DFT results

monoclinic Y2O3 (C2/m) was studied in Boltzmann equation in the hybrid HSE06, where its wave-like tunneling fraction of κL at 300 K from the Boltzmann transport equation with HSE06 equals 13.28 %, its max/min LTC anisotropy at 300 K (DFT-HSE06 + BTE) equals 1.34, its κL along the lowest-κL direction (HSE06, 300 K) equals 3.93 W/m·K, its mean relative phonon linewidth at 300 K (BTE, HSE06) equals 3.70 % and its HSE06-BTE ⟨κl⟩ at 300 K equals 4.52 W/m·K. As measured, Y2O3 (Ia-3) has a thermal conductivity of 13 W/(m K) (ceramic, 298 K, laser flash).

hexagonal Y2O2S (P-3m1) was studied in Boltzmann equation in the hybrid HSE06, where its wave-like tunneling fraction of κL at 300 K from the Boltzmann transport equation with HSE06 equals 0.87 %, its max/min LTC anisotropy at 300 K (DFT-HSE06 + BTE) equals 1.44, its lattice thermal conductivity along the least conductive direction at 300 K (BTE, HSE06) equals 11.63 W/m·K, its mean fractional phonon linewidth ⟨Γ/ω⟩ at T = 300 K from HSE06 equals 1.1 % and its HSE06-BTE ⟨κl⟩ at 300 K equals 15.02 W/m·K.

Within Boltzmann equation in the hybrid HSE06, OsAl3 (P42/mnm) is found to have a wave-like tunneling fraction of κL at 300 K from the Boltzmann transport equation with HSE06 of 1.68 %, a max/min LTC anisotropy at 300 K (DFT-HSE06 + BTE) of 1.31, a lattice thermal conductivity along the least conductive direction at 300 K (BTE, HSE06) of 9.35 W/m·K, a mean relative phonon linewidth at 300 K (BTE, HSE06) of 1.05 % and an average lattice thermal conductivity at 300 K (HSE06) of 11.28 W/m·K.

Within Boltzmann equation in the hybrid HSE06, Ba3Sn2 (P43212) is found to have a wave-like tunneling fraction of κL at 300 K from the Boltzmann transport equation with HSE06 of 20.40 %, a maximum-to-minimum directional phonon thermal conductivity ratio at 300 K from HSE06 of 1.03, a κL along the lowest-κL direction (HSE06, 300 K) of 0.68 W/m·K, a mean fractional phonon linewidth ⟨Γ/ω⟩ at T = 300 K from HSE06 of 2.1 % and a HSE06-BTE ⟨κl⟩ at 300 K of 0.70 W/m·K.

Within Boltzmann equation in the hybrid HSE06, TiSc2O5 (Pnma) is found to have a wave-like tunneling fraction of κL at 300 K from the Boltzmann transport equation with HSE06 of 14.96 %, a max/min LTC anisotropy at 300 K (DFT-HSE06 + BTE) of 1.36, a lattice thermal conductivity along the least conductive direction at 300 K (BTE, HSE06) of 5.38 W/m·K, a mean relative phonon linewidth at 300 K (BTE, HSE06) of 2.12 % and an average lattice thermal conductivity at 300 K (HSE06) of 6.28 W/m·K.

Ag2ZrTe3 (C2/m) was studied in Boltzmann equation in the hybrid HSE06, where its wave-like tunneling fraction of κL at 300 K from the Boltzmann transport equation with HSE06 equals 12.53 %, its max/min LTC anisotropy at 300 K (DFT-HSE06 + BTE) equals 1.93, its lattice thermal conductivity along the least conductive direction at 300 K (BTE, HSE06) equals 0.59 W/m·K, its mean relative phonon linewidth at 300 K (BTE, HSE06) equals 5.12 % and its average lattice thermal conductivity at 300 K (HSE06) equals 0.889 W/m·K.

scheelite-type MoBaO4 (I41/a) was studied in Boltzmann equation in the hybrid HSE06, where its wave-like tunneling fraction of κL at 300 K from the Boltzmann transport equation with HSE06 equals 10.84 %, its max/min LTC anisotropy at 300 K (DFT-HSE06 + BTE) equals 1.20, its lattice thermal conductivity along the least conductive direction at 300 K (BTE, HSE06) equals 1.90 W/m·K, its mean relative phonon linewidth at 300 K (BTE, HSE06) equals 2.51 % and its average lattice thermal conductivity at 300 K (HSE06) equals 2.16 W/m·K.

ordered Sc0.5In0.5N (Pmc21) was studied in Boltzmann equation in the hybrid HSE06, where its wave-like tunneling fraction of κL at 300 K from the Boltzmann transport equation with HSE06 equals 0.21 %, its max/min LTC anisotropy at 300 K (DFT-HSE06 + BTE) equals 1.51, its lattice thermal conductivity along the least conductive direction at 300 K (BTE, HSE06) equals 39.36 W/m·K, its mean relative phonon linewidth at 300 K (BTE, HSE06) equals 0.45 % and its average lattice thermal conductivity at 300 K (HSE06) equals 47.8 W/m·K.

Within Boltzmann equation in the hybrid HSE06, PrHfF7 (P21) is found to have a wave-like tunneling fraction of κL at 300 K from the Boltzmann transport equation with HSE06 of 34.28 %, a max/min LTC anisotropy at 300 K (DFT-HSE06 + BTE) of 1.35, a lattice thermal conductivity along the least conductive direction at 300 K (BTE, HSE06) of 1.02 W/m·K, a mean relative phonon linewidth at 300 K (BTE, HSE06) of 5.65 % and an average lattice thermal conductivity at 300 K (HSE06) of 1.22 W/m·K.

Within Boltzmann equation in the hybrid HSE06, MnSb2O6 (P-31m) is found to have a wave-like tunneling fraction of κL at 300 K from the Boltzmann transport equation with HSE06 of 2.00 % and a mean fractional phonon linewidth ⟨Γ/ω⟩ at T = 300 K from HSE06 of 1.4 %.

AlInCu2S4 (I-4) was studied in Boltzmann equation in the hybrid HSE06, where its wave-like tunneling fraction of κL at 300 K from the Boltzmann transport equation with HSE06 equals 2.13 %, its max/min LTC anisotropy at 300 K (DFT-HSE06 + BTE) equals 1.01, its lattice thermal conductivity along the least conductive direction at 300 K (BTE, HSE06) equals 5.98 W/m·K, its mean relative phonon linewidth at 300 K (BTE, HSE06) equals 3.56 % and its average lattice thermal conductivity at 300 K (HSE06) equals 6 W/m·K.

Within Boltzmann equation in the hybrid HSE06, AuLaO3 (Pbcm) is found to have a wave-like tunneling fraction of κL at 300 K from the Boltzmann transport equation with HSE06 of 3.59 %, a max/min LTC anisotropy at 300 K (DFT-HSE06 + BTE) of 1.87, a lattice thermal conductivity along the least conductive direction at 300 K (BTE, HSE06) of 5.49 W/m·K, a mean relative phonon linewidth at 300 K (BTE, HSE06) of 2.00 % and an average lattice thermal conductivity at 300 K (HSE06) of 7.19 W/m·K.

Within Boltzmann equation in the hybrid HSE06, β′-NiLiPO4 is found to have a wave-like tunneling fraction of κL at 300 K from the Boltzmann transport equation with HSE06 of 4.98 % and a mean relative phonon linewidth at 300 K (BTE, HSE06) of 3.06 %.

CdCu2SiTe2S2 (C2) was studied in Boltzmann equation in the hybrid HSE06, where its wave-like tunneling fraction of κL at 300 K from the Boltzmann transport equation with HSE06 equals 2.15 %, its max/min LTC anisotropy at 300 K (DFT-HSE06 + BTE) equals 1.16, its lattice thermal conductivity along the least conductive direction at 300 K (BTE, HSE06) equals 3.14 W/m·K, its mean relative phonon linewidth at 300 K (BTE, HSE06) equals 3.06 % and its average lattice thermal conductivity at 300 K (HSE06) equals 3.47 W/m·K.

CuZnGaSe3 (Cm) was studied in Boltzmann equation in the hybrid HSE06, where its wave-like tunneling fraction of κL at 300 K from the Boltzmann transport equation with HSE06 equals 1.49 %, its max/min LTC anisotropy at 300 K (DFT-HSE06 + BTE) equals 1.21, its lattice thermal conductivity along the least conductive direction at 300 K (BTE, HSE06) equals 6.29 W/m·K, its mean relative phonon linewidth at 300 K (BTE, HSE06) equals 1.95 % and its average lattice thermal conductivity at 300 K (HSE06) equals 6.95 W/m·K.